Calculations on KSrVO4 (potassium strontium orthovanadate) (#19) with r2SCAN+rVV10 yield a G-modulus of 37 GPa and an elastic modulus of 94 GPa.

With r2SCAN meta-GGA, we obtain for Sr2Ca2Sb2O (#139) an aa component of the lattice thermal conductivity tensor at 300 K (BTE with r2SCAN force constants) of 4.85 W/m·K, a κ_L along b at 300 K (r2SCAN, phonon BTE) of 4.85 W/m·K, a lattice thermal conductivity along the c axis at 300 K (BTE, r2SCAN) of 2.06 W/m·K, a mean free path above which phonons carry half of the heat at 300 K (Boltzmann transport, r²SCAN) of 26.3 nm, an isotopically pure average lattice thermal conductivity at 300 K (r2SCAN, BTE) of 3.95 W/m·K and a fractional four-phonon contribution to the inverse lifetime of heat-carrying phonons at 300 K from Boltzmann transport theory at the r2SCAN level of 18.1 %.